Formula	Space group	Method	Calculated band gap [eV]
Bi2In4S9	P21/m	r2SCAN+rVV10	2.01
Cd4Ti5C3	R-3m	r2SCAN meta-GGA	0.00